When the initial uptake of bis(ethylcyclopentadienyl)ruthenium after the inhibitor hexamethyldisilazane (100 Pa; a layer with a one-molecule gap in each cell wherever it stays) on bare Ru(0001) versus amorphous SiO2 with 4.1 OH per nm² (precursor at 10 Pa) is calculated with transition-state theory on r2SCAN+rVV10 (no better than guessing on published processes) (remark: this method missed its lab check on sticking probabilities; first steps on ideal surfaces, not a film's selectivity; one patch of a glass that a learned potential made; the reference surface relaxed to a lower form; the slab has a lower form; this approach missed its lab check on selectivity; uptake on Ru(0001) may be too high; uptake on SiO2 may be too high), the log10 of the uptake rate on Ru(0001) over that on SiO2 (150 °C) is 27.0 and the log10 of the uptake rate on Ru(0001) over that on SiO2 (250 °C) is 23.0.